We ran HSE on CsKRb2Br4F4 in Amm2, orthorhombic (remark: doubtful: it includes the strain energy of another functional's geometry) and found that its mixing enthalpy with respect to I4mm CsRbBr2F2 and I4mm KRbBr2F2 is 6.936 meV per atom.